Calculated properties

## the gas-phase ion-pair formation e⁻ + NHBr → NH⁺ + Br⁻ + e⁻
B2GP-PLYP-D3(BJ)//ωB97X-D3(BJ) results
remark: not checked against measurements; a ground state's spin is unsure
0 K thermochemical limit for the reaction: 12.31 eV

## gas-phase reaction e + ZrF3(OH) → ZrF2(OH) + F⁺ + 2e
ωB97M-V//ωB97X-D3(BJ) results
remark: not checked against measurements
0 K thermochemical limit for the reaction: 24.14 eV

## gas-phase dissociative ionization e⁻ + IrCp(CO)(SMe2) → IrCp(SMe2) + CO⁺ + 2 e⁻
r²SCAN-D4//ωB97X-D3(BJ) results
remark: not checked against measurements; a ground state's spin is unsure
0 K thermochemical limit for the reaction: 17.02 eV

## the gas-phase dissociative ionization e⁻ + ZrCpH → ZrH + Cp⁺ + 2 e⁻
ωB97M-V//ωB97X-D3(BJ) results
remark: not checked against measurements; a ground state's spin is unsure
0 K thermochemical limit for the reaction: 13.05 eV